Calculated properties

Within PET-OMat-S (machine-learned potential), ordered Si₀.₅Ge₀.₅ (No. 119) is found to have a V/N of 22.0 Å³/atom.

AlCuAg₂ (No. 156) was studied in SCAN (remark: doubtful), where its mean Fermi velocity ⟨vF⟩ equals 9.684 10⁵ m/s.

Within DFT-r2SCAN, Ba3P (P63/mcm) (at 6 GPa) (remark: doubtful) is found to have a density of states within about 0.2 eV of the Fermi energy of 0.650 states/eV per atom.

NiCu (No. 187) (at 5 gigapascals) was studied in DFT-PBE (remark: doubtful), where its density of states within about 0.2 eV of the Fermi energy equals 0.844 states/eV per atom, its spin polarisation near the Fermi level equals -17.32 % and its largest local magnetic moment (spin contribution) equals 0.143 Bohr magnetons.